First-principles data

r²SCAN run on MoNa4O5 (P-1) finished: elastic stiffness C44 = 38.4 GPa, elastic stiffness C55 = 35.2 GPa, elastic stiffness C66 = 37.2 GPa, elastic stiffness C14 = -3.0 GPa, elastic stiffness C15 = -1.5 GPa, elastic stiffness C16 = -2.1 GPa
r²SCAN+rVV10 shifted to the HSE06 gap run on Na2MgSn2Se6 (C2/m) finished: refractive index n for 589 nm light polarised almost normal to the a–b plane = 2.70, index of refraction for b-polarized light (589 nm) = 3.17, index of refraction at 3° to the a-axis for a wavelength of 589 nm = 3.20
r²SCAN+rVV10 run on PtSe5V (Cmcm) finished: ρλ along the worst axis = 476 ×10⁻¹⁶ Ω m²
r²SCAN run on CoMo4V5 (P4/mmm) finished: ρλ along the worst axis = 14.1 ×10⁻¹⁶ Ω m², spin polarization of the current = -15 %